Calculated properties

ordered Ga0.25Al0.75 (P21/m, no. 11), (100) slab, t_film = 6.6 Å by DFT-PBEsol → density of states within about 0.2 eV of the Fermi energy 0.413 states/eV per atom
CdMgSSe (R3m), neutral S vacancy, 28-atom cell, from the pure elements by DFT-PBE → defect formation enthalpy ΔHf 3.00 eV
4H-ZnS (P63mc, no. 186), (10-10) slab, t_film = 13.3 Å by PBEsol+D3 (remark: doubtful: it includes the strain energy of another functional's geometry) → surface energy 0.89 J/m²
A-type Gd2O3, (0001) slab, t_film = 17.5 Å by DFT-HSE06 → magnetic moment per atom 2.80 μ_B/atom
Pb2Si4C5Ge (Cm) by DFT-r2SCAN → cell volume per atom 14.2 Å^3/atom
ZrSiO4 (I41/amd), (110) surface, 9.4 Å film by PBE0@PBE → ionization energy 9.45 eV
ordered MoS1.25Se0.25Te0.5 (P3m1, no. 156), neutral Se_{S} defect (site 5 of 5), 36-atom host supercell, chemical potentials taken from the elemental phases by SevenNet-0+D3(BJ) (machine-learned potential) → defect formation enthalpy ΔHf 0.39 eV
ScAuGe (P63mc), (11-20) surface, 6.5 Å film by DFT-PBEsol → density of states within about 0.2 eV of the Fermi energy 0.754 states/eV per atom
Li2PbGeS4 (I-42m), (100) surface, 9.7 Å film by HSE06@PBE → electron affinity χ 4.04 eV
ordered Sn0.5Ge0.5Te (Cm, no. 8), (010) slab, t_film = 8.6 Å by DFT (LDA) (remark: doubtful: it includes the strain energy of another functional's geometry) → surface energy 0.46 J/m²
columbite TiO2, (001) slab, t_film = 4.9 Å by DFT-HSE06 → computed minimum direct band gap 4.034 eV [experiment: bulk TiO2 (anatase, I41/amd): smallest direct gap = 3.5 eV]
ordered Sn0.5Ge0.25Si0.25O2 (Imm2, no. 44), Al_{Sn} defect (site 1 of 2), 1 out of 8 by DFT-PBEsol → energy of substitution -1.97 eV
AgInTe2 (R3m, no. 160), (11-20) slab, t_film = 6.6 Å by DFT-PBEsol → electron affinity χ 4.56 eV
ordered Ba0.5Sr0.5TiO3 (Fm-3m, no. 225) by DFT (LDA) → highest Gamma-point phonon wavenumber of the calculated cell 804.9 cm^-1
ScGaInAlO6 (Cm) by DFT-PBEsol → cell volume per atom 11.8 Å^3/atom
YB2 (Cmmm, no. 65) by DFT-PBEsol → density of states within about 0.4 eV of the Fermi energy 0.346 states/eV per atom, ħω_p (directional average) 5.277 eV, direction-averaged resistivity scaling figure of merit (ρ0λ) 11.16 10⁻¹⁶ Ω m²
Zn4S3O (P-43m, no. 215), neutral V_{Zn} defect, supercell of 32 atoms by DFT-PBE → mean outward displacement of first-shell atoms from the defect site 0.036 Å, greatest distance moved by any host atom 0.352 Å
ordered KTa0.5Nb0.5O3 (P4/mmm, no. 123), neutral V_{K} defect, 30-atom host supercell, chemical potentials taken from the elemental phases by MACE-MPA-0+D3(BJ) (machine-learned potential) → defect formation enthalpy ΔHf 4.13 eV
PdNiSi2 (Pmm2, no. 25), C_{Si} defect (next to 2 Ni, 4 Pd and 4 Si), 25% C-doped by DFT-PBEsol → density of states within about 0.4 eV of the Fermi energy 0.339 states/eV per atom
GeC5 (P3m1, no. 156), (11-20) slab, t_film = 5.5 Å by DFT (LDA) → ionization energy 5.04 eV
Hf2Sn2S3Te5 (Pm) by r2SCAN+rVV10 → density of states within about 0.4 eV of the Fermi energy 0.256 states/eV per atom
chalcopyrite AgGaS2 (I-42d), Na substituting for Ag, 1 in 8 by MACE-MPA-0 (machine-learned potential) → energy of substitution -1.66 eV
Al2Cu, slab model of the (101) surface, thickness ≈ 8 Å, Ru substituted for the outermost Cu by DFT-PBE (remark: doubtful) → density of states within about 0.2 eV of the Fermi energy 0.427 states/eV per atom
WMoTe3S, sheet by DFT-PBE (remark: doubtful) → electron affinity χ 3.60 eV
Mg2SnO4 (Pbam), (010) surface, 14.7 Å film by rigid-ion Morse (force field) → surface energy 1.22 J/m²
m-HfO2, (010) slab, t_film = 7.7 Å by LAK → electron affinity χ 1.89 eV [experiment: HfO2 (phase not stated): electron affinity = 2.5 eV]
Ga2PAs (P3m1), (11-20) surface, 5.9 Å film by HSE06@PBE → electron affinity χ 4.27 eV
Ba2BiSb2 (Immm, no. 71), (001) slab, t_film = 5.0 Å by MACE-MPA-0 (machine-learned potential) → surface energy 0.54 J/m²
HfSTe (P3m1, no. 156), nanosheet, N = 3 layers by rev-vdW-DF2 (remark: doubtful) → work function φ 4.72 eV
YCuCoP2 (I-4m2, no. 119) by DFT-PBE → density of states within about 0.2 eV of the Fermi energy 0.346 states/eV per atom
Ta2MoCo9 (R-3m, no. 166), (0001) slab, t_film = 18.4 Å by DFT-PBE → density of states within about 0.2 eV of the Fermi energy 1.143 states/eV per atom
In2AlPAs2 (Cm, no. 8), neutral As_{In} defect, 30-atom host supercell, chemical potentials taken from the elemental phases by MACE-MPA-0 (machine-learned potential) → defect formation enthalpy ΔHf 1.43 eV